Relaxed structures from a DFT study of a Si vacancy near the interface of Al2O3 on 4H-SiC(0001)

They can include metastable forms and reference structures, such as a clean host or a free molecule. Learned potentials proposed many of the starting structures, and made any amorphous part.

A periodic cell (Al50C75H4O81Si74, net moment 2 μB), relaxed in r2SCAN:
284
Lattice="11.0974 0 0 -0.4268 11.0892 0 0.2194 0.2714 24.2736" pbc="T T T"
C 8.175 0.791 0.101
C 10.322 3.073 0.221
C 7.309 3.74 0.207
C 4.273 4.431 0.17
C 6.476 6.647 0.218
C 0.43 8.199 0.208
C 5.575 9.617 0.16
C 0.051 0.083 0.29
C 5.164 1.512 0.289
C 3.421 7.504 0.276
C 8.669 8.906 0.255
C 2.58 10.468 0.281
C 2.207 2.328 0.374
C 1.286 5.229 0.378
C 9.453 5.973 0.426
Si 6.476 0.259 0.763
Si 8.601 2.512 0.781
Si 5.601 3.261 0.83
Si 4.732 6.18 0.762
Si 6.881 8.393 0.779
Si 8.991 10.677 0.845
Si 0.453 1.831 0.884
Si 7.723 5.444 0.899
Si 1.696 7.009 0.87
Si 3.917 9.199 0.893
Si 0.864 9.89 0.885
Si 3.488 1.064 0.974
Si 2.632 4.047 0.999
Si 9.905 7.694 0.988
Si 10.698 4.734 1.053
C 6.464 0.292 2.663
C 8.596 2.514 2.717
C 5.6 3.257 2.739
C 4.731 6.214 2.705
C 6.894 8.436 2.703
C 9.011 10.666 2.747
C 3.478 1.049 2.82
C 0.492 1.795 2.781
C 2.615 4.017 2.846
C 7.725 5.47 2.786
C 1.744 6.965 2.78
C 9.871 7.706 2.842
C 3.887 9.198 2.771
C 0.905 9.921 2.78
C 10.71 4.736 2.885
Si 6.886 2 3.335
Si 7.291 10.172 3.347
Si 1.766 0.551 3.419
Si 9.867 1.298 3.39
Si 3.913 2.781 3.43
Si 8.984 4.227 3.428
Si 6.015 4.981 3.384
Si 3.041 5.753 3.416
Si 8.147 7.21 3.405
Si 5.178 7.937 3.354
Si 2.184 8.693 3.413
Si 10.282 9.444 3.42
Si 4.368 10.907 3.387
Si 0.906 3.506 3.46
Si 0.05 6.478 3.463
C 1.814 0.547 5.312
C 9.885 1.302 5.292
C 6.839 1.818 5.272
C 3.905 2.771 5.312
C 0.91 3.506 5.335
C 8.971 4.224 5.315
C 6.025 4.947 5.284
C 3.039 5.736 5.309
C 0.043 6.479 5.34
C 8.128 7.252 5.301
C 5.169 7.925 5.267
C 2.204 8.716 5.309
C 10.249 9.463 5.312
C 7.147 10.308 5.276
C 4.544 10.954 5.3
C 6.467 0.305 5.549
Si 3.563 1.034 5.928
Si 0.506 1.774 5.936
Si 8.553 2.469 5.925
Si 5.623 3.195 5.918
Si 2.623 4.003 5.937
Si 10.705 4.731 5.945
Si 7.713 5.495 5.922
Si 4.751 6.2 5.926
Si 1.768 6.971 5.947
Si 9.845 7.726 5.933
Si 6.83 8.501 5.922
Si 3.951 9.203 5.926
Si 0.895 9.929 5.935
Si 8.93 10.703 5.921
C 3.581 1.011 7.812
C 0.508 1.766 7.818
C 8.575 2.527 7.811
C 5.639 3.251 7.802
C 2.628 3.987 7.82
C 10.716 4.734 7.825
C 7.736 5.503 7.803
C 4.75 6.207 7.817
C 1.754 6.945 7.828
C 9.85 7.726 7.81
C 6.847 8.45 7.815
C 3.88 9.158 7.823
C 0.886 9.916 7.818
C 8.892 10.694 7.807
Si 2.248 2.252 8.444
Si 10.293 2.994 8.433
Si 7.326 3.793 8.448
Si 4.34 4.471 8.438
Si 9.439 5.996 8.445
Si 8.545 8.948 8.447
Si 10.675 11.144 8.434
Si 7.979 0.855 8.474
Si 5.36 1.489 8.463
Si 1.332 5.213 8.455
Si 6.452 6.712 8.461
Si 3.462 7.433 8.456
Si 0.466 8.18 8.452
Si 5.561 9.631 8.543
Si 2.617 10.407 8.454
C 5.197 1.528 10.326
C 10.27 2.977 10.316
C 4.335 4.469 10.335
C 9.458 5.997 10.317
C 0.479 8.157 10.346
C 8.559 8.933 10.328
C 10.711 11.112 10.316
C 8.095 0.774 10.365
C 2.21 2.264 10.352
C 7.326 3.794 10.368
C 1.331 5.191 10.36
C 6.466 6.691 10.352
C 3.45 7.425 10.357
C 5.57 9.621 10.442
C 2.608 10.41 10.363
Si 0.477 1.754 10.898
Si 8.549 2.5 10.905
Si 5.632 3.255 10.932
Si 2.629 3.99 10.946
Si 10.692 4.719 10.941
Si 0.897 9.878 10.95
Si 8.984 10.652 10.915
Si 6.4 0.27 11.036
Si 3.495 1.05 10.962
Si 7.792 5.53 11.04
Si 4.762 6.202 10.951
Si 1.745 6.906 10.968
Si 9.854 7.719 10.964
Si 6.87 8.4 11.031
Si 3.857 9.139 10.988
H 0.515 1.709 12.373
H 4.725 6.173 12.443
O 10.593 4.666 12.526
O 3.63 1.146 12.642
O 8.427 2.452 12.568
O 5.611 3.192 12.605
O 2.773 4.011 12.629
O 1.827 6.863 12.634
O 9.752 7.893 12.619
O 6.919 8.257 12.627
O 3.708 9.233 12.643
O 0.874 9.688 12.597
O 9.067 10.739 12.551
O 6.17 0.325 12.661
O 8.025 5.678 12.676
Al 4.226 10.823 13.503
Al 4.007 2.905 13.569
Al 8.137 7.419 13.576
Al 9.345 4.131 13.651
Al 2.014 8.493 13.673
Al 10.176 9.445 13.69
Al 9.565 1.06 13.755
Al 6.902 2.371 13.769
Al 2.548 5.436 13.924
O 10.32 2.639 14.131
O 10.487 11.138 14.408
O 7.963 1.037 14.615
O 5.135 1.959 14.648
O 7.735 3.776 14.603
O 8.714 8.91 14.624
O 2.714 10.171 14.616
O 3.931 4.406 14.728
O 2.876 7.098 14.728
O 0.477 8.768 14.775
O 2.037 1.711 14.873
Al 1.099 11.084 14.875
Al 0.701 2.826 15.048
O 1.261 4.573 14.956
O 9.758 5.252 15.044
O 7.619 6.828 15.247
O 5.149 10.464 15.153
Al 7.937 5.145 15.735
Al 6.685 11.187 15.784
Al 0.132 5.511 15.974
Al 3.822 9.626 16.083
Al 8.148 8.392 16.225
Al 4.739 1.39 16.257
Al 4.439 4.411 16.415
Al 2.839 7.175 16.487
O 10.955 2.405 16.628
O 0.974 6.904 16.632
Al 0.372 8.63 16.601
O 0.586 10.694 16.616
O 6.231 4.398 16.759
O 4.53 8.011 16.826
O 6.399 1.389 16.899
O 2.311 8.896 16.857
O 7.369 10.02 16.901
O 3.469 11.136 17.039
O 4.051 2.792 17.137
O 9.704 8.468 17.155
O 8.887 5.075 17.318
O 3.252 5.547 17.265
Al 0.229 0.961 17.558
O 0.343 4.717 17.631
Al 6.848 2.959 17.691
Al 10.035 3.583 17.747
O 7.291 7.453 17.719
Al 1.913 10.458 17.862
O 8.527 2.635 18.082
Al 5.627 7.784 18.206
O 1.839 1.119 18.377
Al 1.874 5.184 18.409
Al 8.646 6.487 18.361
O 9.653 11.234 18.537
Al 3.277 2.131 18.579
O 0.58 9.082 18.618
Al 7.121 10.318 18.684
O 5.54 9.49 18.885
Al 9.899 9.084 18.979
O 10.63 2.628 19.228
O 2.377 3.573 19.202
Al 9.148 1.472 19.395
O 6.16 3.466 19.354
O 9.826 7.246 19.423
O 2.687 10.016 19.36
O 4.599 1.198 19.473
O 5.357 6.462 19.512
O 7.368 0.819 19.552
O 8.184 9.302 19.61
O 1.689 6.448 19.68
Al 4.304 10.48 19.667
O 8.135 5.514 19.765
Al 1.779 8.428 19.831
Al 6.474 5.121 19.94
Al 1.011 2.845 20.107
Al 5.919 2.054 20.45
O 3.382 8.137 20.598
Al 9.435 6.29 20.924
O 10.206 9.709 20.94
O 1.518 1.373 21.035
Al 4.423 6.896 21.056
O 9.622 1.17 21.193
O 0.68 4.186 21.186
Al 1.507 5.819 21.426
Al 8.52 9.188 21.405
O 4.514 10.335 21.431
Al 11.158 0.268 21.484
O 1.366 9.091 21.52
O 4.421 2.563 21.599
O 3.421 5.474 21.596
O 11.024 6.848 21.737
O 8.284 7.399 21.713
O 7.207 2.345 21.784
O 6.446 5.149 21.779
O 5.728 7.882 21.847
O 9.253 4.693 22.014
Al 3.026 9.336 22.037
O 7.273 10.365 21.959
Al 2.983 1.445 22.122
Al 8.264 0.949 22.367
Al 7.66 3.961 22.514
Al -0.002 8.523 22.532
Al 5.757 9.602 22.473
Al 3.936 4.069 22.612
Al 6.883 6.788 22.565
Al 10.848 4.204 22.734
O 2.754 10.963 23.03
O 0.394 0.361 23.138
O 3.513 8.038 23.12
O 9.371 9.153 23.113
O 2.6 2.821 23.172
O 1.232 5.261 23.22
H 5.344 1.788 23.47
H 9.727 6.292 23.612

A periodic cell (Al50C75H4O81Si74, net moment 2 μB), relaxed in r2SCAN:
284
Lattice="11.0974 0 0 -0.4268 11.0892 0 0.2194 0.2714 24.2736" pbc="T T T"
C 8.159 0.787 0.124
C 10.303 3.066 0.23
C 7.296 3.735 0.226
C 4.271 4.422 0.193
C 6.469 6.652 0.239
C 0.416 8.19 0.205
C 5.563 9.617 0.181
C 0.032 0.077 0.299
C 5.155 1.505 0.316
C 3.409 7.495 0.274
C 8.656 8.903 0.272
C 2.562 10.46 0.273
C 2.193 2.322 0.367
C 1.275 5.217 0.382
C 9.441 5.965 0.432
Si 6.464 0.254 0.798
Si 8.583 2.507 0.807
Si 4.724 6.178 0.777
Si 6.871 8.401 0.809
Si 0.439 1.827 0.883
Si 5.597 3.25 0.864
Si 7.713 5.44 0.914
Si 1.683 6.999 0.866
Si 3.897 9.194 0.89
Si 0.847 9.881 0.878
Si 8.972 10.672 0.872
Si 3.468 1.055 0.968
Si 2.624 4.036 1.009
Si 9.893 7.686 0.991
Si 10.686 4.725 1.058
C 6.445 0.288 2.711
C 4.723 6.219 2.72
C 6.882 8.455 2.745
C 3.435 1.046 2.806
C 0.474 1.792 2.776
C 8.575 2.506 2.75
C 5.599 3.24 2.784
C 7.714 5.467 2.799
C 1.729 6.948 2.775
C 9.858 7.695 2.846
C 3.853 9.183 2.761
C 0.883 9.909 2.769
C 8.989 10.663 2.778
C 2.612 4.003 2.857
C 10.701 4.725 2.889
Si 1.731 0.539 3.408
Si 9.858 1.298 3.405
Si 6.878 1.971 3.416
Si 3.904 2.751 3.444
Si 8.976 4.225 3.44
Si 6.003 4.979 3.398
Si 3.034 5.743 3.418
Si 8.132 7.209 3.416
Si 5.157 7.958 3.37
Si 2.155 8.675 3.403
Si 10.268 9.432 3.42
Si 7.269 10.199 3.428
Si 4.318 10.902 3.374
Si 0.9 3.496 3.463
Si 0.038 6.465 3.463
C 1.739 0.518 5.294
C 9.885 1.306 5.304
C 3.921 2.657 5.323
C 0.915 3.496 5.338
C 8.987 4.245 5.325
C 6.007 4.967 5.295
C 3.042 5.712 5.311
C 0.037 6.463 5.339
C 8.112 7.251 5.306
C 5.127 8.034 5.279
C 2.143 8.673 5.294
C 10.255 9.432 5.307
C 6.899 1.847 5.374
C 7.211 10.331 5.378
Si 3.472 0.868 5.935
Si 0.494 1.773 5.943
Si 8.594 2.51 5.947
Si 5.62 3.192 5.936
Si 2.636 3.957 5.941
Si 10.714 4.731 5.949
Si 7.708 5.498 5.929
Si 4.734 6.247 5.929
Si 1.755 6.945 5.947
Si 9.84 7.708 5.933
Si 6.831 8.52 5.935
Si 3.796 9.293 5.942
Si 0.869 9.898 5.931
Si 9.003 10.687 5.938
C 6.84 0.422 6.061
C 6.514 0.325 7.607
C 3.482 1.025 7.812
C 0.501 1.774 7.825
C 8.598 2.531 7.826
C 5.624 3.273 7.808
C 2.633 3.995 7.821
C 10.729 4.738 7.83
C 7.739 5.496 7.809
C 4.755 6.232 7.813
C 1.769 6.952 7.829
C 9.867 7.708 7.808
C 6.877 8.447 7.809
C 3.892 9.189 7.827
C 0.913 9.901 7.818
C 9.028 10.667 7.814
Si 8.168 0.801 8.425
Si 5.212 1.528 8.366
Si 2.216 2.271 8.444
Si 10.307 3.006 8.447
Si 4.341 4.499 8.437
Si 9.447 5.99 8.449
Si 8.586 8.94 8.441
Si 5.617 9.698 8.399
Si 10.74 11.134 8.447
Si 7.328 3.784 8.456
Si 1.344 5.223 8.459
Si 6.464 6.721 8.455
Si 3.477 7.457 8.454
Si 0.479 8.177 8.456
Si 2.614 10.411 8.469
C 8.133 0.789 10.322
C 5.205 1.541 10.255
C 10.291 2.99 10.328
C 4.342 4.492 10.332
C 9.466 6.005 10.32
C 6.473 6.714 10.34
C 8.585 8.944 10.316
C 5.603 9.684 10.323
C 10.742 11.121 10.33
C 2.218 2.282 10.354
C 7.337 3.804 10.37
C 1.343 5.209 10.365
C 3.469 7.45 10.355
C 0.491 8.165 10.351
C 2.614 10.425 10.365
Si 3.51 1.065 10.943
Si 0.496 1.765 10.912
Si 8.569 2.509 10.896
Si 5.636 3.264 10.905
Si 2.64 4.006 10.945
Si 10.702 4.733 10.95
Si 4.775 6.225 10.949
Si 3.898 9.178 10.946
Si 9.007 10.662 10.908
Si 6.425 0.305 10.967
Si 7.792 5.551 11.036
Si 1.764 6.925 10.969
Si 9.864 7.727 10.967
Si 6.881 8.439 10.982
Si 0.917 9.883 10.964
H 0.534 1.721 12.387
H 4.742 6.193 12.441
O 10.588 4.681 12.534
O 9.073 10.743 12.543
O 6.206 0.37 12.602
O 3.658 1.161 12.622
O 8.445 2.441 12.558
O 5.618 3.189 12.579
O 2.785 4.021 12.628
O 1.839 6.874 12.635
O 9.745 7.906 12.621
O 6.907 8.311 12.584
O 3.806 9.274 12.597
O 0.896 9.68 12.609
O 7.998 5.721 12.667
Al 4.273 10.834 13.464
Al 4.029 2.912 13.551
Al 8.101 7.443 13.554
Al 9.571 1.055 13.75
Al 6.913 2.357 13.739
Al 9.365 4.116 13.665
Al 1.99 8.481 13.693
Al 10.16 9.44 13.699
Al 2.558 5.43 13.929
O 10.335 2.63 14.132
O 10.489 11.128 14.406
O 7.969 1.033 14.608
O 5.146 1.955 14.63
O 7.741 3.775 14.581
O 8.684 8.924 14.618
O 2.715 10.135 14.59
O 3.943 4.404 14.726
O 2.873 7.092 14.734
O 0.457 8.749 14.782
O 2.044 1.692 14.874
Al 1.104 11.068 14.868
O 1.27 4.563 14.96
Al 0.713 2.814 15.055
O 9.765 5.238 15.055
O 5.159 10.465 15.125
O 7.617 6.828 15.235
Al 7.938 5.142 15.724
Al 6.69 11.186 15.78
Al 0.14 5.503 15.979
Al 3.826 9.62 16.056
Al 4.739 1.392 16.242
Al 8.14 8.387 16.223
Al 4.443 4.408 16.415
Al 2.842 7.171 16.493
O 10.959 2.396 16.63
O 0.978 6.895 16.642
Al 0.369 8.622 16.611
O 0.588 10.685 16.612
O 6.233 4.39 16.753
O 4.534 8.008 16.821
O 2.314 8.892 16.85
O 6.397 1.388 16.892
O 7.361 10.017 16.904
O 3.472 11.129 17.012
O 4.05 2.787 17.133
O 9.697 8.463 17.152
O 8.878 5.065 17.317
O 3.254 5.542 17.269
Al 0.233 0.95 17.561
O 0.342 4.709 17.635
Al 6.847 2.954 17.691
Al 10.033 3.574 17.747
O 7.285 7.446 17.718
Al 1.925 10.455 17.848
O 8.527 2.625 18.082
Al 5.622 7.779 18.21
O 1.847 1.112 18.37
Al 1.873 5.18 18.413
Al 8.635 6.474 18.363
O 9.657 11.225 18.542
Al 3.278 2.129 18.579
O 0.574 9.068 18.616
Al 7.114 10.314 18.687
O 5.536 9.483 18.892
Al 9.892 9.073 18.98
O 10.629 2.619 19.229
O 2.375 3.567 19.206
Al 9.146 1.464 19.397
O 6.157 3.462 19.357
O 9.815 7.237 19.423
O 2.684 10.011 19.352
O 4.596 1.191 19.475
O 5.354 6.461 19.523
O 7.363 0.815 19.553
O 8.18 9.302 19.616
O 1.687 6.441 19.686
Al 4.3 10.47 19.677
O 8.127 5.504 19.77
Al 1.777 8.422 19.829
Al 6.466 5.116 19.953
Al 1.006 2.842 20.112
Al 5.918 2.047 20.453
O 3.384 8.139 20.594
Al 9.424 6.283 20.927
O 1.509 1.366 21.039
O 10.199 9.697 20.958
Al 4.418 6.896 21.07
O 9.611 1.164 21.196
O 0.667 4.181 21.189
Al 1.497 5.812 21.434
Al 8.507 9.185 21.414
O 4.508 10.332 21.441
Al 11.147 0.263 21.49
O 1.36 9.078 21.518
O 4.422 2.558 21.605
O 3.416 5.473 21.61
O 11.012 6.839 21.739
O 8.274 7.393 21.715
O 7.2 2.34 21.795
O 6.438 5.147 21.793
O 5.724 7.883 21.863
O 9.239 4.687 22.023
Al 3.017 9.331 22.037
O 7.263 10.365 21.97
Al 2.979 1.446 22.119
Al 8.26 0.946 22.384
Al 7.648 3.955 22.532
Al -0.018 8.521 22.528
Al 5.749 9.603 22.49
Al 3.938 4.066 22.624
Al 6.878 6.788 22.582
Al 10.834 4.195 22.74
O 2.732 10.96 23.023
O 0.353 0.354 23.147
O 3.504 8.029 23.116
O 9.349 9.144 23.128
O 2.591 2.825 23.166
O 1.218 5.247 23.225
H 5.356 1.783 23.495
H 9.713 6.282 23.618

A periodic cell (Al50C75H4O81Si74, charge -1, net moment 3 μB), relaxed in r2SCAN:
284
Lattice="11.0974 0 0 -0.4268 11.0892 0 0.2194 0.2714 24.2736" pbc="T T T"
C 8.181 0.77 0.133
C 10.322 3.054 0.24
C 7.313 3.717 0.222
C 4.286 4.412 0.194
C 6.487 6.628 0.217
C 0.448 8.184 0.208
C 8.687 8.889 0.25
C 5.592 9.606 0.189
C 0.065 0.068 0.286
C 5.185 1.487 0.344
C 3.438 7.499 0.302
C 2.596 10.457 0.304
C 2.217 2.312 0.4
C 1.293 5.216 0.389
C 9.462 5.954 0.424
Si 6.501 0.231 0.843
Si 8.597 2.489 0.818
Si 4.747 6.169 0.781
Si 6.902 8.374 0.793
Si 0.459 1.814 0.9
Si 5.614 3.24 0.871
Si 7.73 5.423 0.905
Si 1.71 6.998 0.883
Si 3.937 9.199 0.934
Si 0.88 9.879 0.89
Si 9.009 10.655 0.861
Si 3.503 1.048 1.014
Si 2.638 4.034 1.018
Si 9.919 7.675 0.986
Si 10.703 4.718 1.066
C 4.742 6.21 2.715
C 6.924 8.4 2.693
C 9.05 10.64 2.74
C 6.5 0.254 2.756
C 0.494 1.786 2.789
C 8.584 2.486 2.76
C 5.61 3.237 2.782
C 7.735 5.441 2.785
C 1.758 6.96 2.786
C 9.891 7.685 2.831
C 3.915 9.21 2.813
C 0.932 9.909 2.775
C 3.492 1.039 2.86
C 2.616 4.014 2.859
C 10.712 4.721 2.893
Si 1.763 0.543 3.428
Si 9.867 1.268 3.411
Si 6.875 1.957 3.43
Si 8.985 4.203 3.443
Si 6.022 4.977 3.398
Si 3.052 5.751 3.426
Si 8.168 7.178 3.399
Si 5.211 7.939 3.374
Si 2.207 8.69 3.424
Si 10.313 9.422 3.412
Si 3.91 2.78 3.454
Si 0.906 3.495 3.472
Si 0.063 6.464 3.466
Si 7.356 10.106 3.479
Si 4.405 10.918 3.478
C 1.76 0.553 5.312
C 9.857 1.279 5.299
C 3.88 2.792 5.332
C 0.901 3.504 5.343
C 8.967 4.203 5.325
C 6.015 4.989 5.293
C 3.045 5.748 5.316
C 0.061 6.462 5.34
C 8.173 7.189 5.282
C 5.195 7.955 5.275
C 2.223 8.72 5.313
C 10.312 9.418 5.289
C 6.777 1.875 5.387
C 4.473 11.011 5.405
Si 3.464 1.068 5.945
Si 0.458 1.771 5.938
Si 8.538 2.457 5.94
Si 5.586 3.269 5.941
Si 2.603 4.025 5.944
Si 10.699 4.726 5.945
Si 7.718 5.488 5.922
Si 4.758 6.247 5.926
Si 1.774 6.979 5.945
Si 9.863 7.707 5.917
Si 6.943 8.526 5.864
Si 3.958 9.217 5.935
Si 0.901 9.921 5.93
Si 8.924 10.592 5.866
C 6.149 0.597 6.076
C 6.39 0.361 7.617
C 3.441 1.068 7.82
C 0.465 1.788 7.821
C 8.558 2.533 7.819
C 5.59 3.299 7.821
C 2.601 4.021 7.831
C 10.703 4.746 7.829
C 7.723 5.505 7.807
C 4.738 6.243 7.817
C 1.752 6.968 7.831
C 9.854 7.72 7.8
C 6.86 8.457 7.795
C 3.879 9.194 7.82
C 0.895 9.919 7.815
C 8.988 10.672 7.791
Si 8.104 0.796 8.367
Si 5.153 1.569 8.412
Si 2.17 2.295 8.449
Si 10.268 3.011 8.434
Si 4.312 4.523 8.445
Si 9.426 6.004 8.44
Si 6.448 6.74 8.442
Si 0.46 8.194 8.446
Si 8.558 8.953 8.418
Si 5.593 9.704 8.391
Si 2.595 10.431 8.447
Si 10.696 11.145 8.419
Si 7.299 3.797 8.452
Si 1.315 5.242 8.457
Si 3.46 7.47 8.452
C 8.087 0.792 10.288
C 5.161 1.571 10.289
C 10.255 3.001 10.319
C 4.312 4.51 10.344
C 9.443 6.017 10.317
C 6.452 6.722 10.341
C 0.47 8.181 10.347
C 8.562 8.95 10.305
C 5.578 9.694 10.326
C 10.713 11.133 10.314
C 2.181 2.299 10.363
C 7.308 3.815 10.372
C 1.314 5.224 10.367
C 3.445 7.465 10.354
C 2.594 10.443 10.354
Si 0.457 1.774 10.902
Si 8.535 2.509 10.875
Si 5.607 3.286 10.916
Si 2.609 4.022 10.948
Si 10.674 4.742 10.941
Si 4.752 6.242 10.95
Si 3.873 9.192 10.937
Si 0.891 9.902 10.947
Si 8.975 10.671 10.881
Si 6.391 0.318 10.962
Si 3.473 1.083 10.951
Si 7.771 5.561 11.031
Si 1.739 6.94 10.963
Si 9.842 7.74 10.954
Si 6.862 8.448 10.976
H 0.484 1.726 12.378
H 4.713 6.215 12.444
O 8.421 2.428 12.545
O 10.572 4.683 12.528
O 9.047 10.754 12.523
O 6.18 0.383 12.604
O 3.623 1.171 12.633
O 5.598 3.208 12.593
O 2.762 4.03 12.634
O 1.819 6.89 12.632
O 9.729 7.916 12.613
O 6.894 8.317 12.582
O 3.767 9.282 12.596
O 0.878 9.706 12.599
O 7.989 5.721 12.668
Al 8.09 7.447 13.544
Al 4.247 10.847 13.464
Al 4.008 2.916 13.551
Al 9.546 1.066 13.726
Al 6.893 2.354 13.729
Al 9.342 4.128 13.653
Al 1.994 8.5 13.668
Al 10.14 9.454 13.676
Al 2.541 5.435 13.924
O 10.305 2.639 14.134
O 10.457 11.136 14.401
O 7.951 1.036 14.603
O 5.123 1.951 14.632
O 7.723 3.776 14.576
O 8.676 8.926 14.614
O 2.708 10.147 14.59
O 3.924 4.402 14.731
O 2.868 7.095 14.726
O 0.455 8.781 14.768
O 2.011 1.682 14.877
Al 1.075 11.054 14.853
Al 0.689 2.81 15.049
O 1.254 4.561 14.959
O 9.749 5.244 15.048
O 5.149 10.464 15.126
O 7.607 6.831 15.232
Al 7.93 5.143 15.717
Al 6.681 11.183 15.775
Al 0.124 5.5 15.976
Al 3.816 9.619 16.051
Al 4.73 1.386 16.243
Al 8.137 8.388 16.218
Al 4.43 4.401 16.417
Al 2.829 7.169 16.484
O 10.948 2.399 16.634
O 0.961 6.9 16.619
Al 0.36 8.627 16.595
O 0.575 10.677 16.608
O 6.221 4.385 16.758
O 4.524 8.005 16.822
O 2.304 8.889 16.837
O 6.39 1.386 16.891
O 7.355 10.016 16.899
O 3.465 11.124 17.014
O 4.04 2.78 17.137
O 9.694 8.464 17.15
O 8.872 5.066 17.312
O 3.241 5.54 17.265
Al 0.226 0.945 17.551
O 0.333 4.713 17.636
Al 6.84 2.949 17.694
O 7.282 7.442 17.714
Al 10.027 3.574 17.754
Al 1.917 10.442 17.847
O 8.52 2.627 18.09
Al 5.619 7.775 18.205
O 1.839 1.097 18.368
Al 1.869 5.17 18.415
Al 8.635 6.475 18.361
O 9.647 11.231 18.533
Al 3.271 2.114 18.581
O 0.579 9.066 18.616
Al 7.117 10.307 18.685
O 5.538 9.476 18.888
Al 9.898 9.073 18.986
O 10.624 2.625 19.24
O 2.368 3.557 19.201
O 2.7 9.986 19.337
Al 9.143 1.461 19.405
O 6.153 3.454 19.36
O 9.823 7.231 19.418
O 4.595 1.184 19.475
O 5.352 6.454 19.518
O 7.364 0.806 19.55
O 8.178 9.287 19.607
O 1.693 6.431 19.685
Al 4.306 10.465 19.678
O 8.13 5.504 19.765
Al 1.778 8.423 19.842
Al 6.47 5.109 19.95
Al 1.005 2.837 20.121
Al 5.913 2.043 20.464
O 3.367 8.12 20.628
Al 9.438 6.279 20.926
O 10.203 9.707 20.914
O 1.526 1.364 21.032
Al 4.426 6.887 21.073
O 9.618 1.154 21.205
O 0.679 4.175 21.2
Al 1.513 5.803 21.439
Al 8.524 9.181 21.408
O 4.519 10.317 21.438
Al 11.161 0.253 21.487
O 1.364 9.11 21.526
O 4.424 2.547 21.611
O 3.428 5.46 21.614
O 11.034 6.845 21.73
O 8.288 7.39 21.712
O 7.208 2.329 21.792
O 6.449 5.134 21.784
O 5.736 7.872 21.851
O 9.254 4.682 22.018
O 7.274 10.351 21.969
Al 2.978 1.434 22.144
Al 3.027 9.332 22.064
Al 8.264 0.933 22.398
Al 7.66 3.945 22.533
Al 0.013 8.508 22.548
Al 5.758 9.59 22.502
Al 3.949 4.053 22.639
Al 6.889 6.776 22.572
Al 10.844 4.192 22.755
O 2.777 10.958 23.046
O 0.426 0.364 23.133
O 3.539 8.048 23.146
O 9.393 9.149 23.101
O 2.611 2.811 23.193
O 1.228 5.253 23.23
H 5.383 1.742 23.523
H 9.731 6.269 23.61
